{"compound": "NiMnF₆", "space_group": "R3̄", "method": "HSE06", "formation energy [eV/atom]": -2.5}
{"compound": "SrPd", "space_group": "Cmcm", "method": "r2SCAN+rVV10", "shear modulus [GPa]": 21, "Young's modulus [GPa]": 55}
{"compound": "ordered ZnSe₀.₂S₀.₈", "space_group": "I4̄m2", "method": "HSE06", "computed band gap [eV]": 3.0}
{"compound": "Sr3As4", "space_group": "Fdd2", "method": "G0W0 with spin-orbit coupling", "computed band gap [eV]": 1.3}
{"compound": "Mo3Ir", "space_group": "Pm-3n", "system": "(211) surface", "method": "LDA", "surface energy [J/m2]": 3.3}
{"compound": "Zn₂VO₄(211) slab", "space_group": "Imma", "method": "r2SCAN", "remark": "may be polar", "surface energy [J/m2]": 1.1}
{"compound": "TaFeGe(101) slab", "space_group": "Pnma", "method": "r2SCAN", "work function [eV]": 4.3}
{"compound": "La₂PbTe", "space_group": "P4/mmm", "method": "HSE06", "computed band gap [eV]": 0.0}
{"compound": "Cu₂MgIn₂S₅", "space_group": "Cm", "method": "r2SCAN", "net magnetic moment [μB/atom]": 0.0}
{"compound": "ZnAl₂S₄", "space_group": "Fd3̄m", "method": "r2SCAN", "density [g/cm³]": 3.27, "energy above competing phases [meV/atom]": -27, "cohesive energy [eV/atom]": 4.13, "experiment": "density = 3.29 g/cm³ (spinel, X-ray density)"}
{"compound": "CuBeGaSe₃", "space_group": "Cm", "system": "compare: mixture", "method": "LDA", "volume in LDA [Å³ per atom]": 19.22, "formation energy in LDA [eV per atom]": -0.551}
{"compound": "Fe₇Rh", "space_group": "Im3̄m", "method": "PBEsol+DMFT at 600 K with a fixed double counting, paramagnetic", "paramagnet's gap by DMFT [eV]": 0.0, "largest instantaneous local moment along one axis by DMFT [μB]": 2.61, "paramagnet's largest lasting local moment along one axis by DMFT [μB]": 2.27}
{"compound": "MnGaB", "space_group": "Cmcm", "system": "double counting: fixed, bands: pbesol, kelvin: 600", "method": "PBEsol+DMFT at 600 K with a fixed double counting", "magnetic ions' share of the states at the poorer edge of the gap by DMFT, taken as 0 if there is no gap or a wide band sets it [%]": 0.00, "mean lasting moment of the Mn atoms by DMFT [μB]": 1.55}
{"compound": "Ca₅B₄SeO₁₄", "space_group": "P4/mnc", "method": "r2SCAN", "net magnetic moment [μB/atom]": 0.0}
{"compound": "BaCdPF", "space_group": "P4/nmm", "method": "r2SCAN+rVV10", "shear modulus [GPa]": 31, "Young's modulus [GPa]": 79}
{"compound": "rock-salt MnO", "method": "HSE06", "net magnetic moment [μB/atom]": 0.0}